Computed values

r2SCANh run on V3NaO7 (Pnma, No. 62) finished: atomic volume = 12.5 Å³/atom
r²SCAN run on BaGa (R-3m) finished: atomic volume = 39.4 Å³/atom
r2SCAN+rVV10 run on Pb2Sb2Te5 (P-3m1, No. 164) finished: atomic volume = 33.6 Å³/atom
B3LYP run on BiAl8Ga3P12 (P1, No. 1) finished: atomic volume = 22.0 Å³/atom